Computed values

rhombohedral HfOHI in R-3m, rhombohedral
functional: rVV10
formation energy: -1.76 eV/atom

cubic SnCdCs2Cl6 in Fm-3m, cubic
functional: BEEF-vdW
bulk modulus: 25 GPa

tetragonal magnesium sulphide (MgS) in P4/nmm, tetragonal
functional: HSE06+D3
computed smallest direct gap: 3.748 eV

tetragonal Al3Mn4Ge in P4/mmm, tetragonal
functional: PBEsol+SOC
density of states within about 0.2 eV of the Fermi level: 0.896 states/eV per atom
largest spin moment on one atom: 1.845 μB
largest orbital moment on one atom, in size: 0.048 μB